First-principles data

We ran r²SCAN on a complex of a Te atom occupying a P lattice site and a Si atom occupying a Ga lattice site in zinc-blende gallium monophosphide in No. 216 (in its lowest form at each charge) (remark: not checked against measurements) and found that its minimum principal component of the elastic dipole tensor for q = 0 (positive = expansive) is 5.7 eV, its intermediate principal elastic dipole component, charge 0 (sign convention: positive = expansive) is 5.7 eV and its largest principal value of the elastic dipole tensor in charge state 0 (positive for lattice expansion) is 9.9 eV. We ran HSE06 on Al on Si's site next to a vacancy of C in 3C-SiC in F-43m (in its lowest form at each charge) (remark: not checked against measurements) and found that its minimum principal component of the elastic dipole tensor for q = 0 (positive = expansive) is -2.8 eV, its intermediate principal elastic dipole component, charge 0 (sign convention: positive = expansive) is -2.6 eV and its largest principal value of the elastic dipole tensor in charge state 0 (positive for lattice expansion) is 10.9 eV. When a complex of a Hf atom occupying an Al lattice site and a Hf atom occupying an Al lattice site in theta-aluminum(III) oxide in No. 12 (in its lowest form at each charge) is calculated with r²SCAN (remark: the pair may not be bound; not checked against measurements), the lowest eigenvalue of the elastic dipole tensor in charge state +2, with the Fermi level at the VBM (positive for lattice expansion) is 23.4 eV, the second-largest principal value of the elastic dipole tensor Pij at q = +2 with the Fermi level at the valence band edge (positive sign for expansion) is 26.8 eV and the most positive principal value of the elastic dipole tensor for charge state +2, Fermi level pinned at the VBM (positive for an expansive defect) is 32.2 eV. We ran PBEsol on an interstitial Ta atom in cubic boron monoarsenide (in the lowest form on its migration path) (remark: not checked against measurements) and found that its lowest eigenvalue of the elastic dipole tensor in charge state +1, with the Fermi level at the VBM (positive for lattice expansion) is 12.8 eV, its second-largest principal value of the elastic dipole tensor Pij at q = +1 with the Fermi level at the valence band edge (positive sign for expansion) is 12.8 eV and its most positive principal value of the elastic dipole tensor for charge state +1, Fermi level pinned at the VBM (positive for an expansive defect) is 35.6 eV.